First-principles data

PBEsol run on LuPd2Sn (Fm-3m), on the lattice of ScPd2Sn finished: calculated band gap = 0.00 eV [experiment: unstrained LuPd2Sn (BiF3 type, Fm-3m): band gap 0 eV (a metal, no gap)]
v2-sregTM run on Ta-Ti compound TaTi2 (Cmmm) finished: density of states within about 0.2 eV of the Fermi level = 2.056 states/eV per atom
r2SCAN run on BaIn2O4 (barium indium oxide) (I4_1/amd), at the lattice parameters of BaAu2O4 finished: mean distance to the nearest neighbour = 2.219 Å, mean distance from the In site to its 4 nearest neighbours = 2.184 Å
MACE-MPA-0+D3(BJ) (machine-learned potential) run on ZrSe2Br2 (C2/m), under biaxial strain of -3.6% in the (001) plane (remark: doubtful: it relaxed to a cell whose proportions differ from the given one's by over 8%) finished: lowest optical phonon at the zone centre (negative if imaginary) = 61.27 cm⁻¹
LDA run on Ba3Lu4O9 (barium lutetium oxide) (R32) finished: hole mass (harmonic mean over directions) = 0.938 m_e
LAK run on L12 CrPt3 (Pm-3m), +1.5% biaxial strain in the (001) plane finished: net magnetic moment = 0.85 μB per atom [experiment: unstrained CrPt3 (Cu3Au type, Pm-3m): saturation moment per atom 0.545 μB (0 K, ordered state)]
PET-OMat-S (machine-learned potential) run on Ca-Mg-Ga compound CaMg2Ga2 (I4/mmm) finished: lowest optical phonon at the zone centre (negative if imaginary) = 95.54 cm⁻¹
rev-vdW-DF2 run on Ba3SeTe2 (Immm) finished: formation energy = -1.92 eV per atom